First-principles data

elemental silicon (Si) (Fd-3m, No. 227), cleavage through a sheet of As on Si sites in the (111) plane, 7.8 As nm⁻² = 1 As per 2D primitive cell, cell charge q = 0, layer spacing d = 2.36 Å at the cut, As-bearing surface relaxed after cleavage; r2SCAN (remark: may be a surface state); ionization energy from the highest occupied level of the As-containing surface 5.20 eV